Computed values

According to PBEsol at r2SCAN's lattice, a complex of a Be substitutional on Ga and a Si substitutional on Ga in GaN (defect charge 0, Cs point symmetry) has a mean separation of the defect's silicon atom from 4 neighbouring nitrogen atoms of 1.792 Å and a mean separation of the defect's beryllium atom from 3 neighbouring nitrogen atoms of 1.797 Å.